Relaxed structures from a DFT study of interstitial H near the interface of amorphous SiO2 on β-Ga2O3(010)

They can include metastable forms and reference structures, such as a clean host or a free molecule. Learned potentials proposed many of the starting structures, and made any amorphous part.

A periodic cell (Ga64HO176Si40, charge -1), relaxed in r2SCAN:
281
Lattice="12.2476 0 0 -2.7362 11.2917 0 0 0 24.9266" pbc="T T T"
O 1.171 3.003 0.163
O 10.045 2.627 0.406
Ga 4.1 0.903 0.628
Ga 0.154 4.469 0.551
O 8.937 4.959 0.555
Ga 6.88 5.268 0.576
O 5.476 4.223 0.715
Ga 9.798 6.681 0.712
O 6.135 1.31 0.775
O 4.758 7.095 0.84
O 4.142 9.621 0.816
Ga 2.79 6.11 0.926
O 8.366 7.944 0.903
O 7.802 10.69 0.915
O 2.225 0.592 1.004
O 0.497 8.735 0.954
Ga -2.196 11.136 0.973
Ga 5.92 10.452 1.119
O 0.938 5.949 1.201
Ga 4.55 3.841 2.187
O -0.788 4.092 2.165
O -1.497 6.832 2.24
Ga 0.428 7.423 2.249
O -2.156 9.755 2.222
O 0.046 1.179 2.28
O 3.819 2.136 2.268
O 2.489 7.635 2.348
Ga 2.882 9.454 2.264
O 1.868 10.935 2.307
Ga 7.039 1.541 2.391
Ga 1.881 1.799 2.364
O 7.826 3.205 2.395
Ga 9.717 3.401 2.37
O 3.239 5.112 2.426
O 7.003 5.934 2.357
O 6.327 8.98 2.438
Ga 8.284 9.209 2.4
Ga 5.705 7.223 2.451
O 8.29 0.215 2.589
Ga 11.256 0.921 3.739
Ga 0.277 4.336 3.681
Ga -1.031 9.942 3.705
Ga 4.298 0.666 3.845
O 10.012 2.262 3.826
O 1.547 3.001 3.773
O 5.434 3.997 3.838
Ga 7.249 4.568 3.776
O 9.228 4.827 3.794
Ga 9.794 6.606 3.804
O 8.565 7.966 3.843
O 0.155 8.55 3.807
O 3.947 9.616 3.831
O 2.322 0.424 3.856
O 6.083 1.329 3.929
O 0.91 6.061 3.912
Ga 2.901 6.315 3.894
O 7.831 10.486 3.907
O 4.744 6.937 3.952
Ga 5.78 10.218 3.984
O -0.684 4.068 5.248
O -0.019 1.122 5.313
Ga 1.799 1.752 5.28
Ga 9.732 3.465 5.323
O -1.452 6.773 5.34
O -2.014 9.729 5.296
Ga 7.122 1.466 5.429
O 3.774 2.002 5.357
O 7.751 3.206 5.359
Ga 4.411 3.766 5.367
O 3.172 5.121 5.405
O 7.031 5.726 5.358
Ga 0.402 7.36 5.353
O 2.392 7.623 5.404
O 6.337 8.867 5.407
Ga 8.374 9.148 5.354
Ga 2.975 9.389 5.369
O 1.741 10.747 5.386
O 8.317 0.083 5.477
Ga 5.792 7.072 5.452
Ga 11.22 0.881 6.824
O 9.979 2.216 6.794
O 1.562 2.909 6.789
Ga 0.333 4.266 6.758
O 9.24 4.741 6.822
O 8.577 7.915 6.83
Ga -1.03 9.89 6.845
O 2.304 0.379 6.886
Ga 4.265 0.634 6.892
O 6.079 1.217 6.927
O 5.382 3.933 6.944
Ga 7.233 4.501 6.852
O 0.91 6.016 6.896
Ga 2.928 6.281 6.923
Ga 9.778 6.525 6.855
O 0.158 8.501 6.915
O 3.956 9.575 6.927
Ga 5.813 10.137 6.922
O 7.853 10.422 6.882
O 4.79 6.868 6.972
Ga 1.785 1.715 8.249
O 7.745 3.098 8.323
Ga 9.757 3.35 8.293
O -0.658 3.965 8.278
Ga 8.352 9.1 8.33
O 8.317 0.058 8.428
O -0.006 1.008 8.362
O 3.145 5.093 8.442
O 7.114 5.692 8.383
O -1.481 6.654 8.407
Ga 0.368 7.253 8.427
O 2.355 7.6 8.424
O 6.337 8.837 8.409
O -2.04 9.643 8.381
Ga 7.056 1.384 8.468
O 3.761 2.006 8.453
Ga 5.84 7.021 8.496
Ga 2.943 9.367 8.456
O 1.72 10.744 8.476
Ga 4.447 3.797 8.571
O 9.337 4.575 9.745
O 10.096 2.108 9.814
O 1.455 2.773 9.79
Ga 0.295 4.188 9.809
O 8.528 7.813 9.757
Ga 4.201 0.712 9.938
Ga 11.277 0.759 9.915
Ga 7.369 4.373 9.861
O 0.898 5.907 9.922
Ga 2.894 6.317 9.94
Ga 9.727 6.4 9.901
Ga -1.067 9.714 9.94
Ga 5.793 10.149 9.862
O 7.829 10.37 9.878
O 2.281 0.191 9.977
O 6.024 1.216 9.996
O 4.79 6.914 9.981
O -0.05 8.235 10.035
O 3.932 9.63 9.984
O 5.517 4.127 10.056
Ga 1.774 1.639 11.242
O 7.862 3.116 11.224
Ga 9.738 3.215 11.279
O 3.485 5.092 11.327
Ga 5.309 5.771 11.338
O 2.391 7.561 11.323
Ga 8.133 8.78 11.288
O 3.619 1.87 11.395
O -0.627 3.822 11.402
O 7.238 5.734 11.372
O 9.92 9.587 11.392
O 8.166 0.141 11.486
Ga 6.992 1.571 11.543
O 6.305 9.169 11.503
O 0.067 0.833 11.588
Ga 0.595 7.168 11.646
Ga 3.061 9.218 11.589
O 9.856 6.157 11.708
O 1.615 10.376 11.867
Ga 3.47 3.524 12.133
O 1.665 3.162 12.525
Si 8.408 6.258 12.468
Si -2.248 10.779 12.491
Si 5.56 10.189 12.574
Si 0.319 4.133 12.751
O 0.615 5.683 12.759
O 8.141 7.794 12.82
O -0.041 8.482 12.757
O 9.82 2.34 12.88
O -0.71 11.067 12.892
O 5.922 1.562 12.977
O 4.156 9.574 12.988
Si 0.538 9.94 13.024
O 5.099 6.321 13.09
O 4.63 3.795 13.669
O 9.027 10.455 13.696
O 8.464 5.317 13.775
O 6.429 10.669 13.825
O -0.366 3.476 14.055
Si 5.737 2.572 14.171
Si 10.536 2.592 14.285
Si 4.563 5.432 14.278
O 7.095 3.272 14.602
O 1.019 10.005 14.576
Si 7.786 10.906 14.654
O 3.021 5.575 14.779
O 10.802 1.158 15.013
Si 8.292 4.282 14.993
O 9.617 3.445 15.299
O 5.026 1.864 15.412
O 5.548 5.463 15.528
O 1.304 7.521 15.625
Si 1.238 9.133 15.919
O 7.69 9.982 15.96
Si 2.363 6.356 16.057
O 7.941 5.029 16.375
O 7.039 7.46 16.359
Si 6.634 5.935 16.625
O 5.186 9.298 16.63
O 2.652 9.571 16.571
O 3.631 7.132 16.724
Si 6.755 8.975 16.806
Si 4.62 2.06 16.949
O 3.113 1.507 17.082
O 1.682 5.281 17.087
O 0.127 9.471 17.053
Si 3.827 8.674 17.21
O 4.687 3.624 17.383
O 5.599 1.239 17.94
O 6.093 5.671 18.13
O 0.842 1.882 18.354
O 10.567 2.079 18.379
O 7.035 9.078 18.374
Si 2.37 1.424 18.515
O 8.015 2.012 18.486
O 8.867 10.926 18.501
Si 1.108 5.498 18.613
Si 5.274 4.398 18.7
O -0.504 5.408 18.665
Si 0.011 9.697 18.66
O 3.741 8.605 18.833
O 1.604 6.996 18.931
Si 11.777 1.185 18.951
O -0.393 11.205 19.035
Si 6.548 1.801 19.129
Si 9.308 2.651 19.207
O -1.123 8.694 19.185
O 9.429 4.257 19.257
Si 7.89 9.962 19.39
O 3.141 2.401 19.535
O 1.385 9.466 19.479
O 6.12 3.313 19.552
Si 2.385 8.207 19.642
O 4.113 4.874 19.709
O 1.618 4.487 19.776
Si 10.59 5.244 19.799
O 9.849 6.635 20.088
Si 3.003 3.83 20.302
Si 10.133 8.192 20.34
O 8.735 8.963 20.306
O 6.939 10.847 20.349
O 6.484 0.798 20.377
O 11.694 1.149 20.581
O 9.307 2.128 20.743
Si 10.194 0.849 21.222
O -0.943 4.753 21.173
O 2.64 7.783 21.172
Si 5.719 0.468 21.77
O 4.278 1.159 21.761
O -1.495 8.464 21.8
O 3.201 3.542 21.879
O 2.929 10.17 21.955
Si 2.568 8.706 22.502
Si -1.019 4.202 22.681
O 10.055 0.593 22.757
Si 3.449 2.141 22.762
O -0.267 2.775 22.801
O 1.966 1.495 22.921
O 6.587 1.077 22.978
O 9.637 3.983 23.001
O 1.15 8.53 23.248
Si -2.025 8.552 23.315
O 8.587 8.813 23.363
O 3.763 8.187 23.493
Si 0.772 2.054 23.818
O -0.447 5.068 23.89
O 7.143 6.49 24.125
O 10.429 7.16 24.064
O -1.135 9.7 24.085
O 4.091 2.264 24.207
O 7.623 3.044 24.314
O -0.064 0.762 24.396
Si 7.107 1.495 24.406
H 2.991 5.761 24.381
Si 7.582 8.018 24.361
O 1.44 10.743 24.42
Ga 10.307 0.807 24.524
Si 9.105 3.652 24.462
O 6.181 8.905 24.464
Si 0.5 9.455 24.462
O 8.395 0.559 24.796
Si 4.647 8.384 24.789

A periodic cell (Ga64HO176Si40, net moment 1 μB), relaxed in r2SCAN:
281
Lattice="12.2476 0 0 -2.7362 11.2917 0 0 0 24.9266" pbc="T T T"
O 1.226 3.063 0.262
O 10.038 2.608 0.472
O 8.904 4.974 0.47
Ga 6.888 5.209 0.47
O 5.393 4.198 0.611
Ga 9.88 6.634 0.574
Ga 0.139 4.465 0.677
Ga 4.137 0.779 0.831
O 6.127 1.291 0.798
O 4.718 7.086 0.794
O 4.143 9.622 0.823
Ga 2.8 6.096 0.875
O 8.396 7.884 0.852
O 0.532 8.797 0.939
O 7.852 10.672 0.87
O 2.228 0.591 1.024
Ga -2.198 11.112 0.96
O 0.943 6.003 1.123
Ga 5.968 10.41 1.11
Ga 4.532 3.808 2.171
O -1.478 6.801 2.151
Ga 0.438 7.443 2.207
O -2.141 9.723 2.208
O 0.047 1.144 2.294
O 3.831 2.102 2.275
O -0.772 4.056 2.253
O 6.907 5.819 2.262
O 2.491 7.614 2.339
Ga 2.921 9.413 2.289
Ga 7.065 1.487 2.427
Ga 1.87 1.766 2.409
O 7.825 3.159 2.382
Ga 9.728 3.341 2.409
O 3.24 5.09 2.376
Ga 5.691 7.182 2.401
O 6.356 8.926 2.398
Ga 8.32 9.124 2.379
O 1.889 10.898 2.359
O 8.318 0.162 2.584
Ga 9.835 6.553 3.737
Ga -1.031 9.905 3.703
Ga 11.262 0.865 3.758
O 1.576 2.961 3.815
O 5.429 3.942 3.801
Ga 0.301 4.289 3.758
Ga 7.25 4.515 3.762
O 9.224 4.787 3.756
O 8.579 7.892 3.811
O 0.156 8.513 3.783
O 3.97 9.583 3.844
O 2.338 0.381 3.867
Ga 4.312 0.619 3.931
O 10.008 2.202 3.853
O 0.927 6.018 3.89
Ga 2.903 6.283 3.876
O 4.749 6.901 3.913
O 7.849 10.421 3.883
O 6.101 1.273 3.953
Ga 5.811 10.17 3.988
O -0.012 1.075 5.325
Ga 1.811 1.695 5.324
O 7.754 3.162 5.347
O -0.684 4.015 5.29
O 7.018 5.671 5.324
O -1.439 6.719 5.293
Ga 0.412 7.313 5.337
Ga 8.384 9.085 5.338
O -2.01 9.681 5.283
O 3.789 1.956 5.367
Ga 9.733 3.411 5.35
Ga 4.42 3.724 5.356
O 3.188 5.084 5.378
Ga 5.791 7.027 5.426
O 2.401 7.583 5.385
O 6.353 8.817 5.385
Ga 2.995 9.342 5.387
O 1.755 10.696 5.426
O 8.339 0.038 5.477
Ga 7.141 1.418 5.46
Ga 11.226 0.835 6.841
O 9.977 2.167 6.811
O 1.576 2.859 6.818
Ga 0.347 4.215 6.795
Ga 7.233 4.465 6.848
O 9.239 4.701 6.805
Ga 9.797 6.479 6.821
O 8.592 7.867 6.809
Ga -1.025 9.843 6.837
O 2.312 0.333 6.888
O 6.092 1.167 6.948
O 5.386 3.887 6.932
O 0.922 5.969 6.878
Ga 2.937 6.233 6.914
O 4.794 6.829 6.948
O 0.16 8.451 6.892
O 3.976 9.534 6.934
Ga 5.831 10.1 6.93
O 7.863 10.374 6.869
Ga 4.278 0.588 6.952
Ga 1.8 1.657 8.287
O 7.747 3.064 8.319
Ga 9.756 3.307 8.308
O -0.661 3.927 8.296
Ga 8.361 9.055 8.318
O 8.333 0.029 8.428
O -0.003 0.971 8.374
O 3.155 5.051 8.428
O 7.115 5.661 8.364
O -1.473 6.613 8.38
Ga 0.373 7.214 8.417
O 2.361 7.56 8.405
O 6.349 8.799 8.396
O -2.035 9.606 8.368
Ga 7.064 1.349 8.495
O 3.776 1.949 8.467
Ga 5.839 6.985 8.48
Ga 2.958 9.321 8.462
O 1.724 10.689 8.508
Ga 4.45 3.746 8.57
O 9.334 4.551 9.735
O 8.539 7.784 9.747
O 10.093 2.08 9.826
O 1.461 2.746 9.802
Ga 0.3 4.158 9.822
Ga 11.274 0.731 9.925
Ga 7.369 4.351 9.858
O 0.908 5.878 9.906
Ga 2.898 6.28 9.929
Ga 9.739 6.372 9.883
Ga -1.07 9.687 9.934
Ga 5.81 10.123 9.863
O 7.835 10.336 9.87
O 2.274 0.17 9.971
Ga 4.214 0.636 10.008
O 6.029 1.18 10.018
O 5.521 4.1 10.046
O 4.79 6.883 9.964
O -0.063 8.197 10.021
O 3.955 9.598 9.977
O 7.864 3.098 11.223
Ga 1.771 1.623 11.262
Ga 9.739 3.199 11.286
O 3.487 5.064 11.317
Ga 5.308 5.752 11.335
O 2.395 7.549 11.299
Ga 8.138 8.753 11.28
O 3.614 1.851 11.415
O -0.629 3.808 11.408
O 7.236 5.714 11.368
O 9.924 9.567 11.389
O 8.176 0.124 11.488
O 6.309 9.147 11.504
O 0.058 0.815 11.589
Ga 7 1.554 11.561
Ga 0.601 7.16 11.634
Ga 3.08 9.197 11.577
O 9.859 6.133 11.693
O 1.631 10.395 11.802
Ga 3.466 3.509 12.15
O 1.658 3.155 12.536
Si 8.414 6.237 12.459
Si -2.246 10.762 12.485
Si 5.57 10.173 12.575
O 0.614 5.681 12.749
O -0.006 8.503 12.73
Si 0.315 4.131 12.757
O 8.15 7.772 12.812
O 9.816 2.333 12.889
O -0.701 11.075 12.857
O 5.917 1.568 12.986
O 4.157 9.568 12.984
Si 0.559 9.965 12.985
O 5.076 6.319 13.079
O 4.619 3.801 13.69
O 9.048 10.441 13.705
O 8.477 5.298 13.767
O 6.446 10.652 13.82
O -0.376 3.489 14.063
Si 5.731 2.577 14.181
Si 10.535 2.591 14.292
Si 4.552 5.448 14.285
O 1.05 10.047 14.531
O 7.083 3.283 14.616
Si 7.801 10.903 14.651
O 3.01 5.589 14.796
O 10.817 1.155 15.008
Si 8.294 4.279 14.996
O 9.609 3.43 15.311
O 5.026 1.865 15.425
O 5.551 5.518 15.526
O 1.293 7.566 15.6
Si 1.243 9.181 15.884
O 7.7 9.995 15.965
Si 2.33 6.388 16.052
O 7.945 5.04 16.372
O 7.084 7.483 16.395
O 2.656 9.607 16.545
Si 6.65 5.962 16.622
O 5.182 9.283 16.578
O 3.595 7.148 16.741
Si 6.752 8.998 16.802
Si 4.615 2.094 16.953
O 0.13 9.547 17.012
O 3.099 1.57 17.091
O 1.606 5.34 17.088
Si 3.819 8.697 17.186
O 4.689 3.662 17.372
O 5.585 1.284 17.966
O 6.105 5.702 18.129
O 0.812 1.958 18.339
O 10.543 2.235 18.396
O 6.971 9.164 18.377
Si 2.334 1.487 18.508
O 7.985 2.158 18.484
O 8.782 11.046 18.479
Si 1.055 5.58 18.617
Si 0.001 9.766 18.618
Si 5.256 4.45 18.687
O -0.551 5.494 18.747
O 3.732 8.662 18.813
Si 11.731 1.295 18.939
O 1.573 7.072 18.92
O -0.432 11.263 19.017
Si 6.536 1.878 19.137
O -1.126 8.749 19.142
Si 9.276 2.767 19.237
O 9.398 4.367 19.386
O 1.376 9.55 19.444
Si 7.843 10.051 19.373
O 3.087 2.458 19.558
O 6.051 3.364 19.59
Si 2.367 8.284 19.612
O 4.071 4.951 19.658
O 1.573 4.565 19.779
Si 10.572 5.348 19.91
O 9.858 6.748 20.208
Si 2.967 3.918 20.261
Si 10.133 8.32 20.329
O 8.725 9.058 20.255
O 6.519 0.866 20.385
O 6.913 10.903 20.382
O 11.662 1.248 20.575
O 9.253 2.17 20.744
Si 10.171 0.918 21.222
O 2.611 7.868 21.151
O -0.964 4.879 21.306
Si 5.755 0.544 21.77
O 4.354 1.329 21.785
O -1.502 8.709 21.771
O 3.185 3.673 21.859
O 2.885 10.257 21.949
Si 2.539 8.782 22.479
Si 3.499 2.313 22.721
O 10.093 0.699 22.768
O -0.067 2.933 22.826
Si 11.186 4.208 22.761
O 6.601 1.112 23.01
O 9.621 3.77 22.968
O 2.103 1.578 23.072
O 1.116 8.631 23.226
Si -2.046 8.661 23.28
O 8.557 8.844 23.347
O 3.727 8.252 23.474
Si 0.842 2.136 23.904
O 10.472 7.24 23.947
O 7.095 6.489 24.063
O -1.175 9.782 24.131
O -0.804 4.977 24.157
O 4.054 2.466 24.269
H 2.989 5.732 24.328
Si 7.575 8.002 24.335
O -0.028 0.849 24.412
Si 7.13 1.476 24.447
O 7.615 3.04 24.39
O 1.409 10.847 24.402
Ga 10.335 0.815 24.538
Si 9.127 3.615 24.477
O 6.173 8.9 24.467
Si 0.479 9.533 24.456
O 8.414 0.539 24.809
Si 4.625 8.397 24.768

A periodic cell (Ga64HO176Si40, charge +1), relaxed in HSE06:
281
Lattice="12.2476 0 0 -2.7362 11.2917 0 0 0 24.9266" pbc="T T T"
O 1.185 3.118 0.012
O 9.995 2.767 0.349
O 8.788 5.125 0.385
Ga 0.279 4.562 0.524
O 7.656 10.504 0.487
Ga 6.722 5.103 0.567
Ga 4.098 0.901 0.672
Ga 9.663 6.782 0.697
O 6.127 1.37 0.805
O 5.276 4.142 0.776
O 4.616 7.042 0.768
O 8.361 8.085 0.843
O 4.014 9.634 0.806
O 1.113 6.129 0.859
O 2.188 0.692 1.008
O 0.387 8.77 0.961
Ga 5.591 10.41 1.005
Ga -2.198 11.268 1.047
Ga 2.876 6.469 1.194
O -0.721 4.191 2.085
O -1.526 6.847 2.168
Ga 2.934 9.598 2.235
O -2.26 9.831 2.214
O -0.016 1.239 2.313
O 7.848 3.27 2.337
Ga 4.441 3.857 2.298
O 6.933 5.935 2.277
Ga 0.405 7.494 2.26
Ga 7.099 1.582 2.389
O 3.773 2.148 2.352
Ga 9.748 3.472 2.381
Ga 5.666 7.255 2.393
O 6.336 8.984 2.361
O 1.784 10.985 2.35
O 8.363 0.237 2.506
Ga 1.895 1.776 2.488
O 3.163 5.189 2.475
O 2.418 7.773 2.463
Ga 8.25 9.144 2.55
Ga 0.273 4.351 3.7
O 9.239 4.865 3.732
Ga -1.097 9.969 3.738
Ga 11.227 0.947 3.796
O 10.033 2.329 3.808
O 1.517 3.014 3.819
Ga 7.234 4.601 3.775
O 0.864 6.104 3.801
Ga 9.856 6.612 3.805
O 0.037 8.553 3.817
O 3.959 9.683 3.843
O 2.269 0.431 3.89
Ga 4.312 0.716 3.887
O 6.124 1.355 3.909
O 5.407 4.032 3.873
O 4.725 6.978 3.913
O 8.584 7.934 3.898
O 7.81 10.499 3.885
Ga 2.874 6.365 4
Ga 5.772 10.268 3.962
O -0.691 4.101 5.249
O -0.046 1.134 5.342
O 7.757 3.235 5.322
O 7.01 5.742 5.335
O -2.061 9.75 5.322
Ga 7.125 1.493 5.439
Ga 1.786 1.747 5.352
O 3.76 2.024 5.355
Ga 9.725 3.487 5.354
Ga 4.397 3.786 5.414
O 3.155 5.148 5.438
O -1.451 6.773 5.355
Ga 5.774 7.093 5.434
Ga 0.375 7.399 5.383
O 2.351 7.665 5.389
O 6.34 8.882 5.375
Ga 8.346 9.146 5.431
Ga 2.975 9.427 5.367
O 1.745 10.786 5.394
O 8.327 0.111 5.466
O 9.981 2.238 6.797
O 1.543 2.916 6.82
Ga 0.322 4.281 6.78
O 9.228 4.762 6.8
O 2.295 0.391 6.888
Ga 4.269 0.638 6.933
Ga 11.203 0.887 6.864
O 6.08 1.239 6.924
Ga 7.227 4.525 6.861
O 0.905 6.033 6.872
Ga 9.774 6.536 6.878
O 8.573 7.921 6.864
O 0.13 8.518 6.926
O 3.949 9.582 6.92
Ga -1.058 9.905 6.876
Ga 5.798 10.155 6.931
O 7.83 10.431 6.884
O 5.38 3.946 6.96
Ga 2.922 6.291 6.984
O 4.782 6.881 6.956
Ga 1.781 1.716 8.287
O 7.749 3.105 8.304
Ga 9.754 3.348 8.319
O -0.666 3.98 8.288
O 8.293 0.06 8.429
O -0.009 1.006 8.375
O 7.105 5.703 8.373
O -1.484 6.659 8.416
O 2.35 7.604 8.416
O 6.322 8.841 8.4
Ga 8.333 9.108 8.377
O -2.057 9.651 8.402
Ga 7.047 1.397 8.48
O 3.757 2.006 8.457
O 3.152 5.093 8.46
Ga 5.828 7.026 8.5
Ga 0.363 7.261 8.453
Ga 2.951 9.369 8.467
O 1.733 10.753 8.483
Ga 4.45 3.795 8.599
O 9.33 4.581 9.738
O 10.114 2.114 9.817
O 1.433 2.768 9.809
Ga 0.28 4.188 9.832
O 8.519 7.814 9.776
Ga 11.281 0.753 9.937
Ga 7.382 4.374 9.867
O 0.901 5.903 9.912
Ga 9.717 6.401 9.909
Ga 5.793 10.158 9.876
O 7.812 10.38 9.857
O 2.277 0.191 9.974
Ga 4.198 0.707 9.969
O 6.019 1.216 10.002
Ga 2.894 6.294 9.979
O 4.79 6.887 9.986
O -0.055 8.238 10.04
O 3.937 9.614 9.99
Ga -1.077 9.713 9.964
O 5.538 4.125 10.051
O 7.878 3.091 11.202
Ga 1.765 1.637 11.262
Ga 9.743 3.188 11.303
O 3.505 5.057 11.332
Ga 5.323 5.746 11.346
O 2.384 7.556 11.324
Ga 8.134 8.74 11.332
O 3.603 1.875 11.4
O -0.639 3.822 11.418
O 7.255 5.716 11.37
O 9.897 9.588 11.397
O 8.159 0.125 11.492
O 6.328 9.178 11.512
O 0.066 0.819 11.595
Ga 6.994 1.562 11.552
Ga 3.065 9.209 11.599
O 9.863 6.164 11.704
Ga 0.593 7.167 11.666
O 1.613 10.364 11.858
Ga 3.453 3.512 12.185
O 1.647 3.155 12.538
Si 8.422 6.226 12.477
Si -2.254 10.769 12.506
Si 5.568 10.181 12.586
O -0.058 8.489 12.743
Si 0.305 4.127 12.77
O 0.61 5.671 12.754
O 8.135 7.75 12.848
O 9.832 2.314 12.895
O -0.713 11.061 12.886
O 5.924 1.553 12.976
O 4.17 9.551 12.985
Si 0.534 9.937 13.018
O 5.14 6.252 13.107
O 4.618 3.747 13.706
O 9.026 10.433 13.706
O 8.503 5.255 13.753
O 6.434 10.66 13.835
O -0.376 3.47 14.071
Si 5.747 2.537 14.19
Si 10.541 2.564 14.303
Si 4.581 5.387 14.297
O 7.096 3.258 14.602
O 1.028 9.983 14.559
Si 7.788 10.882 14.671
O 3.037 5.563 14.761
O 10.818 1.131 15.024
Si 8.304 4.253 14.991
O 9.612 3.399 15.318
O 5.076 1.795 15.429
O 5.537 5.397 15.565
O 1.321 7.491 15.607
Si 1.248 9.101 15.891
Si 2.39 6.341 16.038
O 7.686 9.945 15.967
O 7.962 5.026 16.356
O 6.987 7.419 16.354
O 2.655 9.552 16.547
Si 6.635 5.887 16.637
O 3.648 7.127 16.704
O 5.195 9.308 16.679
Si 6.754 8.934 16.809
O 3.113 1.458 17.043
Si 4.635 1.979 16.954
O 0.13 9.42 17.019
O 1.743 5.254 17.076
Si 3.824 8.665 17.2
O 4.728 3.532 17.404
O 5.559 1.128 17.971
O 6.134 5.576 18.15
O 0.833 1.823 18.313
O 10.543 1.911 18.328
O 7.084 8.982 18.374
Si 2.361 1.357 18.464
O 7.993 1.831 18.49
O 8.922 10.817 18.518
O -0.466 5.284 18.575
Si 1.146 5.432 18.587
Si -0.008 9.643 18.616
Si 5.324 4.298 18.714
O 3.7 8.579 18.819
Si 11.794 1.089 18.911
O 1.568 6.937 18.956
O -0.427 11.142 18.986
Si 6.526 1.669 19.148
Si 9.293 2.512 19.136
O 9.43 4.118 19.12
O -1.144 8.629 19.121
Si 7.925 9.866 19.387
O 3.136 2.302 19.509
O 1.341 9.416 19.475
O 6.162 3.2 19.562
Si 10.56 5.146 19.616
Si 2.352 8.17 19.62
O 4.162 4.76 19.729
O 1.656 4.426 19.76
O 9.793 6.529 19.858
Si 10.118 8.052 20.228
Si 3.028 3.727 20.274
O 8.758 8.879 20.341
O 6.97 10.763 20.331
O 6.444 0.674 20.407
O 11.708 1.102 20.548
O 9.327 2.07 20.705
O -1.013 4.714 21.054
O 2.636 7.774 21.147
Si 10.211 0.784 21.158
O -1.466 8.126 21.703
Si 5.749 0.344 21.831
O 4.239 0.9 21.829
O 3.223 3.383 21.845
O 3.217 10.068 22.163
Si 11.147 4.157 22.526
Si 2.898 8.535 22.539
O 10.085 0.526 22.702
Si 3.43 1.989 22.738
O -0.332 2.792 22.803
O 1.897 1.43 22.903
O 6.55 1.176 22.962
O 9.591 4.05 22.961
O 4.154 7.703 23.193
Si -1.813 8.536 23.201
O 8.897 9.096 23.405
O 1.624 8.364 23.524
O -0.445 5.14 23.72
Si 0.749 2.068 23.786
H -0.867 6.083 23.777
O -0.771 9.609 23.761
O 6.434 6.255 24.072
O -1.732 7.16 24.08
O 4.042 2.183 24.187
Si 5.339 7.409 24.212
O 7.533 3.147 24.315
O 6.254 8.793 24.274
Ga 10.207 0.959 24.418
Si 7.032 1.572 24.4
Si 9.016 3.759 24.419
O -0.146 0.86 24.481
Si 0.727 9.393 24.46
O 1.533 10.747 24.489
Si 7.816 9.084 24.578
O 8.365 0.676 24.778
